DFT results

monoclinic hafnium(IV) oxide [P21/c], pair made of a vacant oxygen site and a substitutional lanthanum impurity at the hafnium site, charge 0, spin 1/2, on the O site with 3 Hf at a mean 2.08 Å, about C1 symmetry, nucleus: La with 7 O at 2.23 to 3.13 Å, part of the defect, 3.74 Å from the atom with the most spin by DD-PBE0 on HSE06 geometries (remark: hardly checked against measurements for such a metal; the isotropic part lacks core polarization) => ¹³⁹La Fermi contact hyperfine coupling 391 MHz, axial component T of the ¹³⁹La A-tensor (A∥ = a_iso + 2T) 44.0 MHz
hexagonal lanthanum sesquioxide [P-3m1], substitutional aluminum impurity at the lanthanum site, charge -1, spin 1/2, about Cs symmetry, nucleus: La with 7 O at 2.41 to 2.94 Å, with the most spin, mean of 2 alike by PBEsol on HSE06 geometries (remark: hardly checked against measurements for such a metal; the cell is far too small for this state; the orbital term is left out, and may be large; the isotropic part lacks core polarization) => ¹³⁹La Fermi contact hyperfine coupling 24.8 MHz, axial component T of the ¹³⁹La A-tensor (A∥ = a_iso + 2T) 8.75 MHz
HfZrO4 [Pc], La on Zr's site, polar orthorhombic phase, Hf and Zr in alternate (001) planes, charge 0, spin 1/2, about C1 symmetry, nucleus: La with 8 O at 2.30 to 2.94 Å, part of the defect, 2.32 Å from the atom with the most spin by DD-PBE0 on HSE06 geometries (remark: a lower, rearranged state exists; the isotropic part lacks core polarization) => ¹³⁹La Fermi contact hyperfine coupling 115 MHz, axial component T of the ¹³⁹La A-tensor (A∥ = a_iso + 2T) 49.4 MHz
monoclinic ZrO2 [P21/c], La on Zr's site, charge +1, spin 1, about C1 symmetry, nucleus: La with 7 O at 2.32 to 2.42 Å, part of the defect, 2.35 Å from the atom with the most spin by r2SCAN on HSE06 geometries (remark: a lower, rearranged state exists; the isotropic part lacks core polarization) => ¹³⁹La Fermi contact hyperfine coupling 101 MHz, axial component T of the ¹³⁹La A-tensor (A∥ = a_iso + 2T) -17.9 MHz